Simulation summary

HSE06 hybrid DFT gives a titanium interstitial (Ti(i)) in 4H-SiC (charge-state-specific ground-state geometry) (remark: the spin is unsure; not checked against measurements) a CTL (+1/0) referenced to the valence band edge, cell volume changed hydrostatically by -1.5% of 2.714 eV, a CTL (+1/0) referenced to the valence band edge, cell volume changed hydrostatically by +1.5% of 2.700 eV, a CTL (+1/0) referenced to the valence band edge, -2% in-plane biaxial strain on (001) of 2.726 eV, a CTL (+1/0) referenced to the valence band edge, +2% in-plane biaxial strain on (001) of 2.487 eV, a defect level E(+1/0) − Ev in the most stable orientation, uniaxially stressed along [100] to -1% strain of 2.614 eV and a defect level E(+1/0) − Ev in the most stable orientation, uniaxially stressed along [100] to +1% strain of 2.589 eV.

B3LYP-D4/C-PCM predicts that the aqueous oxidation of the Si-Si bond of SiH2-SiH2 in the ring SiH2(SiH2)5 (a cluster model of amorphous silicon) by HO2⁻ (stepwise oxidation mechanism, 3 additional explicit waters, etchant concentration 1 mol/L) (remark: this method missed its lab check) has a free energy rise between the two structures that determine the ωB97M-V barrier (25 °C) of 60.0 kJ mol⁻¹.

transition-state theory on optB88-vdW//r2SCAN+rVV10 predicts that the reaction Ru(EtCp)2 → C14H17Ru* + H* (by C-H scission; Ru(EtCp)2 = bis(ethylcyclopentadienyl)ruthenium) at a full inhibitor layer of methanesulfonic acid (bound by MeSO3H → CH3SO3* + ½ H2; 5.7 per nm²) on bare Ru(0001) (1.57 nm² cell, gas at 10 Pa) (remark: not checked against measurements; an inhibitor lifts off the surface, over an unknown barrier; assumes that the H is carried off; includes a rearrangement of the surface; the inhibitors move aside, over an unknown barrier; with estimated vibrations) has a log10 of net reaction events per site per second at 150 °C, disregarding competing reactions of -11.1, a log10 of net reaction events per site per second at 250 °C, disregarding competing reactions of -9.3 and a log10 of net reaction events per site per second at 350 °C, disregarding competing reactions of -8.0.

HSE06 (partly with r2SCAN force constants) + T-matrix and Boltzmann transport predicts that substitutional sulfur on the oxygen site (SO) in alpha-Al2O3 (defect charge q = 0, n_def = 1 × 10^20 cm^-3, orientation-averaged) (remark: the same calculation in r2SCAN missed its lab check) has a lattice thermal conductivity at room temperature with a boundary scattering length of 20 nm of 11.1 W/m-K, a lattice thermal conductivity at room temperature with a boundary scattering length of 100 nm of 18.0 W/m-K and a lattice thermal conductivity at room temperature with a boundary scattering length of 1000 nm of 26.7 W/m-K.

LAK on r2SCAN geometries predicts that a Ga atom (bonded to 4 O; 3.88 Å from the defect) at an O vacancy holding one H (charge +1; as H on metal; the missing O was bonded to 2 In and 1 Ga; nearest metals Ga at 2.0 Å, In at 2.1 Å, In at 2.7 Å, Ga at 3.0 Å and Zn at 3.3 Å) in a-InGaZnO4 (low density, 5.53 g/cc) (remark: such values missed their lab check; a learned potential made the glass) has a ⁷¹Ga NMR quadrupolar coupling parameter C_Q of -6.8 MHz.

r2SCAN+rVV10 predicts that the ligand transfer F* + Si(CH3)3(NMe2) → NMe2* + SiF(CH3)3, which hands NMe2 to a top Zn atom (originally bonded to 4 F and 1 O) on fluorine-passivated wurtzite ZnO(10-10) with 11.9 fluorine atoms per nm² (1.34 nm² slab cell) (remark: the surface is metastable, as it has a lower form) has an atomic charge of the reacting F atom at the transition state from Bader analysis of -0.87 e, an atomic charge of the reacting Si atom at the transition state from Bader analysis of 3.00 e and an atomic charge of the reacting N atom at the transition state from Bader analysis of -1.20 e.

B2GP-PLYP-D3(BJ)//ωB97X-D3(BJ) gives the gas-phase dissociative ionization e⁻ + Ni(CO)2(NMe3) → Ni(CO)2 + NMe3⁺ + 2 e⁻ (remark: not checked against measurements) a minimum energy thermochemically required for the reaction at 0 K of 9.10 eV.

LAK on r2SCAN+rVV10 geometries gives 2H-WS2 (P63/mmc) with As on 1% of the S sites (3.7×10²⁰ cm⁻³) (bulk layered crystal, periodic array of neutral dopants, at the undoped r2SCAN+rVV10 lattice, no spin-orbit coupling) (remark: not checked against measurements) a VBM shift upon doping, with host-core alignment of 0.045 eV, a spectral weight retained by the valence band edge of 98 %, a VBM weight on As of 1.1 %, a dopant-induced CB edge shift (host-core reference) of 0.013 eV, a band-unfolding weight of the CBM state of 99 % and an arsenic character of the conduction band edge of 0.2 %.

ωB97M-V/SMD//B3LYP-D4 gives the aqueous cleavage of the Ge-H bond of Ge(OH)3-H by HF (3 further explicit waters, etchant at 1 mol/L, an alternative to the lowest path found, associative path) (remark: this method missed its lab check; ωB97M-V's barriers for Ge and SiGe are far above those from measured etch rates) an activation free energy at 25 °C (largest rise from the reactants or any earlier minimum) of 128.1 kJ mol⁻¹.

r2SCAN with HSE06 band edges gives substitutional hafnium on the yttrium site (HfY) in monoclinic Al3YN4 (space group Cm) (ordered alloy, elemental reference states for all atomic chemical potentials) (remark: not checked against measurements) a defect formation energy with EF halfway between the VBM and CBM of -1.68 eV and a ground-state defect charge for EF − EV = Eg/2 of 1 e.

r2SCAN with semicore states gives an O atom (bonded to 1 In and 2 Ga at 1.83 to 2.29 Å) in amorphous phase of In-Ga-Zn-O with 2:2:1 cation stoichiometry (pristine, quenched model 8) (remark: such values missed their lab check; a learned potential made the glass) a ¹⁷O C_Q of 5.33 MHz.

r2SCAN-D4//PBE0-D3(BJ) predicts that the gas-phase reaction Al(CH3CH(CH2)CH3)2(CH3O) → Al(CH3CH(CH2)CH3)(CH3O) + CH3CH(CH2)CH3 (remark: not checked against measurements) has a reaction enthalpy at 298 K of 297.0 kJ mol⁻¹.

ωB97M-V//ωB97X-D3(BJ) predicts that the gas-phase dissociative ionization e⁻ + Ru(iPrCp) → Ru + iPrCp⁺ (rearranged) + 2 e⁻ (remark: not checked against measurements; an atom's spin-orbit lowering may be too small) has a minimum energy thermochemically required for the reaction at 0 K of 10.35 eV.

RPBE on r2SCAN geometries gives Co migration by the vacancy mechanism in RuTi (space group Pm-3m) (on Ti's site, paired with a vacancy of Ti, rich limits set by the pure elements or spontaneous vacancies, ignoring other compounds) (remark: the same calculation in r2SCAN missed its lab check; an upper bound; diffusion in real samples may be far faster) a Q with thermal equilibrium vacancies (Ru-rich limit) of 4.58 eV and a Q with thermal equilibrium vacancies (Ti-rich limit) of 6.06 eV.

PBE0-D3(BJ) on r2SCAN+rVV10 geometries gives the reaction La-O + H2O → La-OH + H-O of one molecule with one La-O bond in amorphous La2Si2O7 (mean over 3 typical bonds) (remark: the same calculation in r2SCAN+rVV10 missed its lab check on reaction energies; a learned potential made the glass; the search is unsure in glasses with a metal; many such bonds gave no path; at some sites the attacked bond doesn't fully break) a ΔEr with respect to the isolated gas molecule and the empty glass host (exothermic if < 0) of -0.14 eV.

transition-state theory on RPBE with r2SCAN+rVV10's prefactor gives the Ru monomer on W(110) with a quarter of the first-layer atoms replaced by Ag (remark: not checked against measurements; the added element's arrangement is assumed; the prefactor is assumed, and may be tenfold off) a Γex per path for adatom exchange with a surface atom at 25 °C of 3.3e-10 s⁻¹, a Γex per path for adatom exchange with a surface atom at 100 °C of 9.2e-06 s⁻¹, a Γex per path for adatom exchange with a surface atom at 250 °C of 1.1 s⁻¹ and a Γex per path for adatom exchange with a surface atom at 400 °C of 680 s⁻¹.